Computed values

r²SCAN+rVV10 predicts that BaGa4O7 (space group C2/c) has an enthalpy of formation of -2.3 eV/atom.
hybrid DFT (HSE06) predicts that ordered CdSe₀.₅S₀.₅ (space group Pmc2₁) has an enthalpy of formation of -0.8 eV/atom.